Calculated properties

| Formula | Symmetry | Functional | Average volume per atom [Å³ per atom] |
|---|---|---|---|
| Sr2Bi2O5 | Pnma | rVV10 | 19.3 |
| AgLaSb$_{2}$ | #129 | BLYP | 29.0 |
| Na$_{6}$Si$_{3}$OS$_{8}$ | #14 | RPBE | 24.4 |
| MgNi3C | Pm-3m | LAK | 11.2 |